First-principles data

1. magnesium nickel antimonide Mg4NiSb in Immm, No. 71: r2SCAN meta-GGA (remark: elastically unstable) crystallographic density D_x 3.70 g cm⁻³
2. LaY2Pt2 intermetallic in P4/mbm, No. 127: r2SCAN meta-GGA (remark: elastically unstable) crystallographic density D_x 9.52 g cm⁻³